formula  space group  system  measured  theory  remark  result
AgMgCsO2  Cmme, no. 67  -  -  r2SCAN+D3(BJ)  -  one-third of the trace of the high-frequency dielectric tensor 3.861; polarization-averaged long-wavelength refractive index 1.965
InTaO4  Cmmm  -  -  LDA  -  one-third of the trace of the high-frequency dielectric tensor 5.085; polarization-averaged long-wavelength refractive index 2.255
VYO4  Cmcm, no. 63  -  VYO4 (zircon type, I41/amd): refractive index 1.98 (at 589 nm, synthetic)  GAM  -  one-third of the trace of the high-frequency dielectric tensor 3.819; polarization-averaged long-wavelength refractive index 1.954
CdMg2Te3  Cc, no. 9  -  -  r²SCAN  -  one-third of the trace of the high-frequency dielectric tensor 5.641; polarization-averaged long-wavelength refractive index 2.375
BaAlBSnO6  R3, no. 146  -  -  LDA  -  one-third of the trace of the high-frequency dielectric tensor 3.313; polarization-averaged long-wavelength refractive index 1.820; n_e − n_o -0.099
BeCd3Se2Te2  Pmm2  on the lattice of BeMg3Se2Te2  -  PBEsol  doubtful  one-third of the trace of the high-frequency dielectric tensor 8.191; polarization-averaged long-wavelength refractive index 2.862
Y4Ba3O9  R3, no. 146  -  -  PBEsol  -  one-third of the trace of the high-frequency dielectric tensor 4.276; polarization-averaged long-wavelength refractive index 2.068; n_e − n_o 0.024
Zn3Se2Te  P3m1, no. 156  -  -  PBEsol+U+D4  doubtful  one-third of the trace of the high-frequency dielectric tensor 7.899; polarization-averaged long-wavelength refractive index 2.811
Ca3Al2GaSi2NbO14  C2, no. 5  -  -  r2SCAN+D3(BJ)  -  one-third of the trace of the high-frequency dielectric tensor 3.222; polarization-averaged long-wavelength refractive index 1.795
Cs2NaAlBrF5  I4mm  -  -  PBEsol  -  one-third of the trace of the high-frequency dielectric tensor 2.401; polarization-averaged long-wavelength refractive index 1.550; n_e − n_o -0.029
Zn4CdMgTe6  Pmm2, no. 25  -  -  PBEsol  doubtful  one-third of the trace of the high-frequency dielectric tensor 8.370; isotropic average of the lattice thermal conductivity tensor at 300 K 6.563 W/m·K; κ_l,avg (300 K, no isotope scattering) 6.727 W/m·K; polarization-averaged long-wavelength refractive index 2.893
GaAlSrTe4  I222, no. 23  -  -  r²SCAN  -  one-third of the trace of the high-frequency dielectric tensor 7.133; polarization-averaged long-wavelength refractive index 2.671
Rb2P3N3  Fmmm, no. 69  -  -  r²SCAN  doubtful  one-third of the trace of the high-frequency dielectric tensor 5.168; polarization-averaged long-wavelength refractive index 2.273
Al5N3O3  Pmm2, no. 25  -  -  r²SCAN  -  one-third of the trace of the high-frequency dielectric tensor 3.355; polarization-averaged long-wavelength refractive index 1.832
Pb5SeTe4  C2/m, no. 12  biaxially strained by +1% in the (010) plane  -  PBEsol  doubtful  one-third of the trace of the high-frequency dielectric tensor 28.32; polarization-averaged long-wavelength refractive index 5.322
LuY2K3Te6  C2/m, no. 12  -  -  r²SCAN  -  one-third of the trace of the high-frequency dielectric tensor 5.852; polarization-averaged long-wavelength refractive index 2.419
MgZn3STe3  R3m  on the lattice of CdZn3STe3  -  PBEsol  doubtful  one-third of the trace of the high-frequency dielectric tensor 7.685; polarization-averaged long-wavelength refractive index 2.772
TlSrCsI6  P312, no. 149  at the lattice parameters of CsSrInI6  -  PBEsol  doubtful  one-third of the trace of the high-frequency dielectric tensor 4.002; polarization-averaged long-wavelength refractive index 2.000
TlInSeCl6  I-4  -2.4% uniaxial strain along [001], other dimensions held  -  PBEsol  -  one-third of the trace of the high-frequency dielectric tensor 5.315; polarization-averaged long-wavelength refractive index 2.305
Au2SbAsS4  P1, no. 1  -  -  PBEsol  doubtful  one-third of the trace of the high-frequency dielectric tensor 10.60; polarization-averaged long-wavelength refractive index 3.255
Zr2HfN4  Cm, no. 8  -  -  r²SCAN  doubtful  one-third of the trace of the high-frequency dielectric tensor 9.013; polarization-averaged long-wavelength refractive index 3.002
Nb2MgO6  C2/m, no. 12  -  -  r2SCAN+D3(BJ)  -  one-third of the trace of the high-frequency dielectric tensor 4.124; polarization-averaged long-wavelength refractive index 2.031
ZnCdMgSe3  P63mc, no. 186  -  -  PBEsol  doubtful  one-third of the trace of the high-frequency dielectric tensor 6.507; isotropic average of the lattice thermal conductivity tensor at 300 K 5.176 W/m·K; κ_L perpendicular to c at 300 K 5.884 W/m·K; c-axis κ_lat at 300 K 3.759 W/m·K; κ_l,avg (300 K, no isotope scattering) 5.346 W/m·K; polarization-averaged long-wavelength refractive index 2.551
Ba4P2S  Cmce, no. 64  -  -  r2SCAN+D3(BJ)-ATM  doubtful  one-third of the trace of the high-frequency dielectric tensor 6.984; polarization-averaged long-wavelength refractive index 2.643
Zn3HgCdS5  R3m, no. 160  -  -  r²SCAN  doubtful  one-third of the trace of the high-frequency dielectric tensor 6.033; polarization-averaged long-wavelength refractive index 2.456
Al3P2Sb  Imm2  -  -  PBEsol  doubtful  one-third of the trace of the high-frequency dielectric tensor 9.791; polarization-averaged long-wavelength refractive index 3.129
MgZn2AsClI2  Pm  -  -  PBEsol  -  one-third of the trace of the high-frequency dielectric tensor 5.385; polarization-averaged long-wavelength refractive index 2.321
MgLi2GeSe3S  P1, no. 1  -  -  PBEsol  -  one-third of the trace of the high-frequency dielectric tensor 5.259; polarization-averaged long-wavelength refractive index 2.293
Rb2TeBr3Cl3  Cm, no. 8  -  -  r²SCAN  -  one-third of the trace of the high-frequency dielectric tensor 3.433; polarization-averaged long-wavelength refractive index 1.853
Cd3MgS3Se  P3m1, no. 156  biaxially strained by -2.4% in the (0001) plane  -  PBEsol  doubtful  one-third of the trace of the high-frequency dielectric tensor 5.962; polarization-averaged long-wavelength refractive index 2.442
Mg2GeSiSb4  I-4, no. 82  -  -  r2SCAN+D3(BJ)-ATM  doubtful  one-third of the trace of the high-frequency dielectric tensor 11.94; polarization-averaged long-wavelength refractive index 3.455
Cd3MgS2Se2  R3m, no. 160  at p = 1.5 GPa  -  r2SCAN+D3(BJ)-ATM  -  one-third of the trace of the high-frequency dielectric tensor 5.435; polarization-averaged long-wavelength refractive index 2.331